First-principles data

[DFT-PBE] Ta3AlC2 in P6_3/mmc, hexagonal: electronic density of states near the Fermi level (within about 0.4 eV) = 0.202 states/eV per atom
[vdW-DF-cx] ZrTa4C5 in I4/m, tetragonal, neutral Ta-site vacancy (VTa), 30-atom host supercell: electronic density of states near the Fermi level (within about 0.4 eV) = 0.255 states/eV per atom
[DFT (r2SCAN)] rock-salt HfN in Fm-3m, C substituting for N, 1 in 16: electronic density of states near the Fermi level (within about 0.4 eV) = 0.278 states/eV per atom
[DFT (r2SCAN)] HfTa2Nb3N6 in Pm, monoclinic: electronic density of states near the Fermi level (within about 0.4 eV) = 0.269 states/eV per atom
[DFT (r2SCAN)] Nb4WCN4 in P3m1: electronic density of states near the Fermi level (within about 0.4 eV) = 0.201 states/eV per atom
[DFT-PBE] ordered Zr0.5Ti0.5Si2 in F222, orthorhombic, neutral Zr-site vacancy (VZr), 36-atom host supercell: electronic density of states near the Fermi level (within about 0.4 eV) = 0.428 states/eV per atom
[WC] Fe2CoNi2 in Imm2, orthorhombic: electronic density of states near the Fermi level (within about 0.4 eV) = 0.994 states/eV per atom, near-EF spin polarization = -50.51 %, largest atomic spin magnetic moment = 2.660 Bohr magnetons
[optB88-vdW] orthorhombic palladium diselenide in Pbca, orthorhombic, neutral Se-on-Pd antisite defect (SePd), 24-atom host supercell (remark: doubtful: the average over energy may be far from the value at the Fermi level itself, and can even change the other way): electronic density of states near the Fermi level (within about 0.4 eV) = 0.564 states/eV per atom
[DFT (r2SCAN)] Zr3TiN2 in Amm2, neutral N interstitial, 24-atom cell: electronic density of states near the Fermi level (within about 0.4 eV) = 0.456 states/eV per atom
[DFT-PBE] CaCu5 in P6/mmm, hexagonal, neutral Cu-site vacancy (VCu) (8-fold site), 36-atom host supercell: electronic density of states near the Fermi level (within about 0.4 eV) = 0.394 states/eV per atom
[DFT (r2SCAN)] LiZn3 in P6_3/mmc, hexagonal, neutral Li-site vacancy (VLi), 24-atom host supercell (remark: doubtful): electronic density of states near the Fermi level (within about 0.4 eV) = 0.224 states/eV per atom
[DFT (r2SCAN)] CuAl3 in P4/mmm, tetragonal: electronic density of states near the Fermi level (within about 0.4 eV) = 0.320 states/eV per atom
[DFT-PBE] ordered Sn0.25Ge1.75C in Cm, monoclinic: electronic density of states near the Fermi level (within about 0.4 eV) = 0.139 states/eV per atom
[DFT-PBEsol] CaPd5 in P6/mmm, Sr substituting for Ca, 1 in 6: electronic density of states near the Fermi level (within about 0.4 eV) = 0.821 states/eV per atom
[DFT-PBE] Ni4Mn3Al in Im-3m, cubic: electronic density of states near the Fermi level (within about 0.4 eV) = 0.747 states/eV per atom, near-EF spin polarization = -34.19 %, largest atomic spin magnetic moment = 3.354 Bohr magnetons
[DFT (r2SCAN)] BaSrPd4As4 in C2/m, monoclinic, substitutional Sb impurity at the As site (SbAs) (site 1 of 2), 1 of 12 replaced: electronic density of states near the Fermi level (within about 0.4 eV) = 0.432 states/eV per atom
[TPSS] A15 Mo3Pt in Pm-3n, Au substituting for Pt, 25% Au: electronic density of states near the Fermi level (within about 0.4 eV) = 0.900 states/eV per atom
[DFT (r2SCAN)] ordered Zr0.4Ti0.6N in C2/m, monoclinic, neutral Zr-site vacancy (VZr), 30-atom host supercell: electronic density of states near the Fermi level (within about 0.4 eV) = 0.305 states/eV per atom
[DFT-PBE] Ga4PAs2Sb in P3m1, neutral As-on-Ga antisite (next to 3 As and 1 P), 32-atom cell: electronic density of states near the Fermi level (within about 0.4 eV) = 0.132 states/eV per atom
[DFT-PBEsol] TiVO4 in Cmmm, orthorhombic, neutral Ti-site vacancy (v_Ti), 24-atom host supercell (remark: doubtful: the average over energy may be far from the value at the Fermi level itself, and can even change the other way): electronic density of states near the Fermi level (within about 0.4 eV) = 0.044 states/eV per atom
[DFT (LDA)] IrPdGe in P4/nmm, tetragonal: electronic density of states near the Fermi level (within about 0.4 eV) = 0.687 states/eV per atom
[DFT-PBE] CoPtNiAl3 in C2/m, monoclinic, substitutional Au impurity at the Pt site (AuPt), 1 of 4 replaced: electronic density of states near the Fermi level (within about 0.4 eV) = 0.515 states/eV per atom, near-EF spin polarization = -9.84 %, largest atomic spin magnetic moment = 0.535 Bohr magnetons
[DFT-PBE] CoFe in C2/m, Ni substituting for Co (8-fold site), 8.33% Ni: electronic density of states near the Fermi level (within about 0.4 eV) = 0.833 states/eV per atom, near-EF spin polarization = -55.78 %, net spin magnetisation per cell = 51.41 Bohr magnetons, largest atomic spin magnetic moment = 2.694 Bohr magnetons
[GFN1-xTB (tight binding)] SnGe9 in R3m, neutral Ge vacancy (site 7 of 9), 30-atom cell: electronic density of states near the Fermi level (within about 0.4 eV) = 0.304 states/eV per atom
[SCAN] BaPtP in P213: electronic density of states near the Fermi level (within about 0.4 eV) = 0.387 states/eV per atom
[DFT-PBE] NbW2CrP2 in P4mm, tetragonal, neutral Cr-on-P antisite defect (CrP) (next to 1 Nb, 8 P and 5 W), 24-atom host supercell: electronic density of states near the Fermi level (within about 0.4 eV) = 0.611 states/eV per atom, near-EF spin polarization = 6.06 %, net spin magnetisation per cell = 2.32 Bohr magnetons, largest atomic spin magnetic moment = 2.099 Bohr magnetons
[WC] Hf2ZrCN2 in I4mm, tetragonal: electronic density of states near the Fermi level (within about 0.4 eV) = 0.249 states/eV per atom
[AM05] GaAlCO in P3m1, trigonal: electronic density of states near the Fermi level (within about 0.4 eV) = 0.065 states/eV per atom
[SCAN] fluorite-type platinum dialuminide: electronic density of states near the Fermi level (within about 0.4 eV) = 0.377 states/eV per atom
[PW91] Au2CuSn3 in P6_3/mcm, hexagonal: electronic density of states near the Fermi level (within about 0.4 eV) = 0.374 states/eV per atom
[DFT-PBEsol] WMoN in I4_1md, tetragonal, substitutional B impurity at the N site (BN), dopant: B, 10%: electronic density of states near the Fermi level (within about 0.4 eV) = 0.557 states/eV per atom
[DFT-PBE] Hf3Zr3Al2N2 in Amm2, orthorhombic, neutral Hf-on-Zr antisite defect (HfZr) (14-fold site), 30-atom host supercell: electronic density of states near the Fermi level (within about 0.4 eV) = 0.523 states/eV per atom